According to r2SCAN meta-GGA, LaRhAl₆ [P4/mmm] has a magnetic moment of 0.00 μ_B/atom.

According to r2SCAN meta-GGA, Sc₄Bi₂O [I4/mmm] has a magnetic moment of 0.00 μ_B/atom.

At the r2SCAN meta-GGA level, YHfSn [P4/nmm] (remark: the magnetic order is undecided) shows a magnetic moment of 0.02 μ_B/atom.

At the r2SCAN meta-GGA level, Na₂UTeO₇ [Ama2] shows a magnetic moment of 0.00 μ_B/atom.

At the r2SCAN meta-GGA level, Sn₂Nb₂O₇ [C2/m] shows a magnetic moment of 0.00 μ_B/atom.

At the r²SCAN+rVV10 level, Er₂CTe [P6₃/mmc] (remark: 4f moments left out) shows a magnetic moment of 0.00 μ_B/atom.

According to r²SCANh, wolframite-type manganese(II) molybdate has a magnetic moment of 0.00 μ_B/atom.

At the r2SCAN meta-GGA level, TiCrC₂ [R3̄m] (remark: the magnetic order is undecided) shows a magnetic moment of 0.45 μ_B/atom.

At the r2SCAN meta-GGA level, BaNi₂Si₂ [I4/mmm] shows a magnetic moment of 0.00 μ_B/atom.

At the r2SCAN meta-GGA level, BaIrIn4 [Pmma] shows a magnetic moment of 0.00 μ_B/atom.

According to DFT (PBEsol), Y₄Sb₃Te [Pmmm] has a magnetic moment of 0.00 μ_B/atom.

According to DFT-LDA, Ti3PbC [Pm-3m] has a magnetic moment of 0.00 μ_B/atom.